First-principles data

Crystal  Symmetry  Theory  Result
ZnH₄C₄O₄  C2  r2SCAN  hole effective mass at 20° from the a axis 3.6 m0; hole effective mass at 20° from the normal to the ab plane 5.4 m0; m*_h,b 7.9 m0
C₁₀H₁₂AgAsF₆N₄  C2/c  r2SCAN+rVV10  [101̄] hole mass 2.5 m0; m_h* at 7° from [101] 10 m0; m*_h,b 16 m0
Sn₅(BF₄)F₉  P2₁/c  r2SCAN+rVV10  hole effective mass at 5° from the normal to the bc plane 10 m0; m* of holes at 5° from the c-axis 25 m0; m*_h,b 37 m0
DyCrO₃  Pnma  r2SCAN+U  m_h* (∥ a) 3.3 m0; hole effective mass along c 3.9 m0; m*_h,b 4.2 m0